{"formula": "TaWSe4", "sg": "No. 51", "case": "sheet, 1L nanosheet", "xc": "MS-B86bl", "density of electronic states g(E) within roughly 0.2 eV on either side of the Fermi level [states/eV per atom]": 0.486}
{"formula": "NbNiAs", "sg": "Pnma", "case": "(001) surface, 7.2 Å film", "xc": "hybrid DFT (HSE06)", "density of electronic states g(E) within roughly 0.2 eV on either side of the Fermi level [states/eV per atom]": 0.354}
{"formula": "Ti5C4O", "sg": "Immm", "case": "(001) surface, 15.2 Å film", "xc": "DFT (r2SCAN)", "density of electronic states g(E) within roughly 0.2 eV on either side of the Fermi level [states/eV per atom]": 0.260}
{"formula": "Pd2CuAl3", "sg": "No. 164", "xc": "OFR2", "density of electronic states g(E) within roughly 0.2 eV on either side of the Fermi level [states/eV per atom]": 0.215}
{"formula": "Hf2TaNi (110)", "sg": "No. 123", "case": "13.2 Å slab", "xc": "r²SCAN+rVV10", "density of electronic states g(E) within roughly 0.2 eV on either side of the Fermi level [states/eV per atom]": 0.882}
{"formula": "TiPtCuAl", "sg": "No. 216", "xc": "mTASK", "density of electronic states g(E) within roughly 0.2 eV on either side of the Fermi level [states/eV per atom]": 0.338, "avg. Fermi velocity vF [10⁵ m/s]": 3.058}
{"formula": "Mn2Fe (100)", "sg": "No. 12", "case": "8.6 Å slab", "xc": "DFT-PBEsol", "remark": "doubtful", "density of electronic states g(E) within roughly 0.2 eV on either side of the Fermi level [states/eV per atom]": 1.285, "spin polarization near the Fermi level [%]": -0.15, "highest spin moment of any atom [Bohr magnetons]": 2.392}
{"formula": "RuCo2PtAl4", "case": "(11-20) film, about 8 Å thick ({110} on the underlying cubic axes), with Ge for the outermost Al", "xc": "DFT (r2SCAN)", "density of electronic states g(E) within roughly 0.2 eV on either side of the Fermi level [states/eV per atom]": 0.512}
{"formula": "Y2PtTe (11-20)", "sg": "No. 166", "case": "4.1 Å slab", "xc": "DFT-PBEsol", "density of electronic states g(E) within roughly 0.2 eV on either side of the Fermi level [states/eV per atom]": 0.571}
{"formula": "FeBi2", "sg": "I4/mcm", "case": "(101) surface, 4.4 Å film", "xc": "DFT-PBEsol", "density of electronic states g(E) within roughly 0.2 eV on either side of the Fermi level [states/eV per atom]": 0.936, "spin polarization near the Fermi level [%]": -36.29}
{"formula": "TiNb2", "sg": "No. 63", "xc": "vdW-DF3-opt1", "density of electronic states g(E) within roughly 0.2 eV on either side of the Fermi level [states/eV per atom]": 1.515}
{"formula": "Ti3Ir2NiGa3", "sg": "P-62m", "case": "(10-10) surface, 6.1 Å film", "xc": "r²SCAN+rVV10", "density of electronic states g(E) within roughly 0.2 eV on either side of the Fermi level [states/eV per atom]": 1.004}
{"formula": "Ti2Ga (001)", "sg": "No. 63", "case": "11.3 Å slab", "xc": "DFT (r2SCAN)", "density of electronic states g(E) within roughly 0.2 eV on either side of the Fermi level [states/eV per atom]": 1.225}
{"formula": "CuP4 (010)", "sg": "No. 14", "case": "4.8 Å slab", "xc": "DFT (r2SCAN)", "density of electronic states g(E) within roughly 0.2 eV on either side of the Fermi level [states/eV per atom]": 0.417}
{"formula": "Hf3Zr2Ti2N7 (100)", "sg": "No. 12", "case": "9.8 Å slab", "xc": "DFT (r2SCAN)", "density of electronic states g(E) within roughly 0.2 eV on either side of the Fermi level [states/eV per atom]": 0.380}
{"formula": "IrAuSn4 (101)", "sg": "No. 123", "case": "3.8 Å slab", "xc": "DFT-PBEsol", "remark": "doubtful", "density of electronic states g(E) within roughly 0.2 eV on either side of the Fermi level [states/eV per atom]": 0.805}
{"formula": "WAu", "sg": "Pm-3m", "xc": "DFT-PBEsol", "density of electronic states g(E) within roughly 0.2 eV on either side of the Fermi level [states/eV per atom]": 1.261, "avg. Fermi velocity vF [10⁵ m/s]": 3.745}
{"formula": "MnNbO4 (100)", "sg": "No. 119", "case": "7.8 Å slab", "xc": "DFT-PBEsol", "density of electronic states g(E) within roughly 0.2 eV on either side of the Fermi level [states/eV per atom]": 0.195, "spin polarization near the Fermi level [%]": 99.97, "highest spin moment of any atom [Bohr magnetons]": 3.645}
{"formula": "Au3InSb2 (110)", "sg": "No. 139", "case": "8.4 Å slab", "xc": "r²SCAN+SOC", "remark": "doubtful", "density of electronic states g(E) within roughly 0.2 eV on either side of the Fermi level [states/eV per atom]": 0.415}
{"formula": "TiNi2Al5 (100)", "sg": "No. 139", "case": "9.8 Å slab", "xc": "r²SCAN+rVV10", "density of electronic states g(E) within roughly 0.2 eV on either side of the Fermi level [states/eV per atom]": 0.438}
{"formula": "Ca5PdAu4", "case": "(110) film, with a thickness of about 8 Å", "xc": "DFT (r2SCAN)", "density of electronic states g(E) within roughly 0.2 eV on either side of the Fermi level [states/eV per atom]": 0.560}
{"formula": "LaFe2PN (100)", "sg": "No. 63", "case": "3.7 Å slab", "xc": "DFT-PBEsol", "density of electronic states g(E) within roughly 0.2 eV on either side of the Fermi level [states/eV per atom]": 0.804}
{"formula": "Zr2Te (100)", "sg": "No. 12", "case": "7.6 Å slab", "xc": "DFT (LDA)", "density of electronic states g(E) within roughly 0.2 eV on either side of the Fermi level [states/eV per atom]": 1.197}
{"formula": "Mg2CuAl", "case": "(0001) film, ca. 13 Å thick, in the ordered crystal's own setting, outermost Mg sites occupied by Ca", "xc": "DFT (LDA)", "density of electronic states g(E) within roughly 0.2 eV on either side of the Fermi level [states/eV per atom]": 0.486}